Calculations on a single copper atom on the (0001) face of zinc with r2SCAN+rVV10 (remark: this method missed its lab check on barriers; a lower route may have been missed) yield an exchange-mechanism migration barrier of the adatom at the surface of 0.456 eV.
Calculations on a single tungsten adatom on Ta(110) whose surface layer is a quarter Ge with PBEsol (remark: not checked against measurements; the adatom is metastable, as it's lower once it enters or rearranges the surface; it may sink or react before it hops; the clean slab's structure differs between functionals; the added element's arrangement is assumed) yield an exchange-mechanism migration barrier of the adatom at the surface of 0.528 eV.